Calculated properties

RPBE//rev-vdW-DF2 gives W(C6H6)2(gas) + 6 O2(gas) → W(solid) + C6H6(gas) + 6 CO2(gas) + 3 H2(gas) (remark: this method missed its lab check, putting depositions too far uphill) a reaction energy (electronic) of -26.09 eV, a reaction free energy at 200 °C with each gas at 1 bar of -28.13 eV, a reaction free energy at 300 °C with each gas at 1 bar of -28.48 eV and a reaction free energy at 400 °C with each gas at 1 bar of -28.85 eV.

RPBE//rev-vdW-DF2 gives the reaction Ni(acac)2(g) + 1/2 Si2Cl6(g) + 9/2 H2(g) → NiSi(s) + 2 CH2CHCHCCH2(g) + 3 HCl(g) + 4 H2O(g) (acac: acetylacetonate) (remark: this method missed its lab check, putting depositions too far uphill) a reaction energy (electronic) of 3.31 eV, a reaction free energy at 200 °C with each gas at 1 bar of 0.64 eV, a reaction free energy at 300 °C with each gas at 1 bar of 0.04 eV and a reaction free energy at 400 °C with each gas at 1 bar of -0.54 eV.